Simulation summary

gaseous PbMe4⁺, doublet, cation of: tetramethyllead
functional: ωB97X-D3(BJ)
distance from the Pb centre to the nearest ligand C atom: 2.175 angstrom
longest Pb–C distance from the central atom to a ligand: 2.659 angstrom
min ∠C-Pb-C: 94 °
max. bond angle C-Pb-C: 120 °

gaseous PbMe4⁻, doublet, anion of: tetramethyllead
functional: ωB97X-D3(BJ)
remark: the ion is at best metastable
distance from the Pb centre to the nearest ligand C atom: 2.289 angstrom
longest Pb–C distance from the central atom to a ligand: 2.446 angstrom
min ∠C-Pb-C: 94 °
max. bond angle C-Pb-C: 168 °